When Tl2HgSe4 in Cmc21, No. 36 is calculated with r2SCAN with spin-orbit coupling, the valence-band-edge spin splitting calculated with r²SCAN is 33 meV, the Rashba spin-orbit coupling strength at the top of the valence band in r2SCAN is 0.92 eV Å, the fraction of the valence-band-edge spin texture along a single axis (r2SCAN) is 84 %, the overall proportion of VBM spin polarization along one axis from r2SCAN is 72 % and the spin splitting at the bottom of the conduction band with the r2SCAN meta-GGA is 12 meV.
We ran r2SCAN with spin-orbit coupling on PbReO4F in P21, No. 4 and found that its valence-band-edge spin splitting calculated with r²SCAN is 6 meV, its spin splitting at the bottom of the conduction band with the r2SCAN meta-GGA is 122 meV, its Rashba parameter at the conduction band minimum (r2SCAN) is 0.59 eV Å, its r²SCAN single-axis weight of the spin polarisation at the bottom of the conduction band is 100 % and its r2SCAN overall share of conduction-band-edge spins along a single axis is 100 %.
We ran r2SCAN with spin-orbit coupling on B1 PbSe and found that its valence-band-edge spin splitting calculated with r²SCAN is 0.000 meV, its Rashba spin-orbit coupling strength at the top of the valence band in r2SCAN is 0.00 eV Å, its spin splitting at the bottom of the conduction band with the r2SCAN meta-GGA is 0.000 meV, its Rashba parameter at the conduction band minimum (r2SCAN) is 0.00 eV Å and its valence-band-edge valley splitting calculated with r²SCAN is 0.000 meV.
When Tl3AlF6 in I4/mmm is calculated with r2SCAN with spin-orbit coupling, the valence-band-edge spin splitting calculated with r²SCAN is 0.000 meV, the Rashba spin-orbit coupling strength at the top of the valence band in r2SCAN is 0.00 eV Å, the spin splitting at the bottom of the conduction band with the r2SCAN meta-GGA is 0.000 meV, the Rashba parameter at the conduction band minimum (r2SCAN) is 0.00 eV Å and the valence-band-edge valley splitting calculated with r²SCAN is 0.000 meV.